When a neutral calcium interstitial in rhombohedral CaPS3 in #148 (40-atom supercell, elemental reference states) is calculated with r2SCAN+D4 (remark: doubtful: it includes the strain energy of another functional's geometry), the E_form is -0.84 eV.

When orthorhombic Nb6Mo5Ru in #71 is calculated with MACE-MPA-0 (machine-learned potential), the formation enthalpy is -0.18 eV per atom.

When tetragonal InSn2Sb in #122 is calculated with SevenNet-l3i5 (machine-learned potential), the formation enthalpy is 0.11 eV per atom.

When the (001) surface of Zr2IrP in P21/m (14.1 Å film) is calculated with DFT (LDA), the work function Φ is 2.22 eV.

When trigonal TiSiC2 in #156 is calculated with DFT-PBEsol, the direction-averaged hole mass m_h (harmonic mean) is 0.330 mₑ, the Voigt–Reuss–Hill shear modulus is 77.23 GPa, the E_VRH is 202.7 GPa, the elastic stiffness c11 is 346.5 GPa and the elastic stiffness c12 is 134.0 GPa.

When monoclinic Ca3Tl4Al2 in #12 is calculated with MACE-MPA-0 (machine-learned potential), the V/N is 26.8 A^3/atom.

When a neutral silicon-site vacancy (site 3 of 3) in orthorhombic ZrCoSi3 in #65 (50-atom supercell, elemental reference states) is calculated with DFT (r2SCAN), the E_form is 2.45 eV.

We ran DFT (r2SCAN) on U2Ni2Sn in P4/mbm and found that its average DOS within approximately ±0.4 eV of the Fermi level is 1.268 states/eV per atom, its spin polarization P close to the Fermi level is 41.15 % and its largest local spin magnetic moment μ_spin is 1.011 μB.